With LDA against the same structure, we obtain for calcium metaborate(I) (compare: structure) a LDA energy relative to the lower-energy structure reported for its trial of 59 meV per atom.